Simulation summary

| crystal | space group | theory | remark | result |
|---|---|---|---|---|
| Hf1 O6 Ta1 Y1 | P312, #149 | r²SCANh | without LO-TO splitting | highest phonon wavenumber at q = 0 (without LO–TO splitting) 758 cm-1 |
| rock salt MgS | - | DFT-HSE06 | - | calculated Eg 3.81 eV |